Simulation summary

## InScO3 [Pm-3m]
SevenNet-0 (machine-learned potential) results
formation energy from the elements: -1.82 eV/atom

## Ga2PAs [Cm]
PBE results
mean Ga-site bond distance (CN = 4): 2.435 Å

## sodium indium tungstate [P2]
r2SCAN results
hole eff. mass (directional harmonic avg.): 2.540 m₀

## GaAlIn2P3As [Pmm2], at a pressure of 3 GPa
PBE results
lowest zone-center optical phonon frequency (negative if imaginary): 62.68 cm⁻¹

## Cu3YBa2O8 [P4/mmm], +1.5% biaxial (100) strain at constant perpendicular cell length
AM05 results
density of states N(E) averaged over approximately EF ± 0.4 eV: 0.599 states/eV per atom

## paraelectric antimony sulfoiodide [Pnma], +2.4% [010] uniaxial strain
rev-vdW-DF2 results
energy difference ΔE with respect to the unstrained lattice: 2.503 meV per atom
longitudinal stress in uniaxial tension (+) or compression (−): 1.113 GPa

## GaIn4AlTe3Se3, two-dimensional crystal, -1.5% equibiaxial in-plane strain
r2SCAN results
electron band mass: 0.17 m₀

## SnFe5Pr [Pnma]
PBE results
average volume per atom: 15.9 A^3/atom

## AlGa2P3 [I-4m2]
PET-MAD-S 1.6 (machine-learned potential) results
lowest zone-center optical phonon frequency (negative if imaginary): 99.33 cm⁻¹

## SnS2 [I4/m], +1.5% uniaxial strain along [001], other dimensions held
PBEsol results
calculated band-gap energy: 0.15 eV
observed: unstrained SnS2 (phase not stated): band gap 2.18 eV (bulk)

## Sn8AuNi [C222], ε_biax = -2.4% in the (100) plane
PBE results
density of states N(E) averaged over approximately EF ± 0.2 eV: 0.374 states/eV per atom

## Cd2ZnTe3 [Imm2], +0.75% uniaxial strain along [001]
PBEsol results
lowest zone-center optical phonon frequency (negative if imaginary): 36.16 cm⁻¹